First-principles data

MgSbAsO$_6$ (space group P312, no. 149) was studied in PBE, where its calculated energy band gap equals 2.37 eV.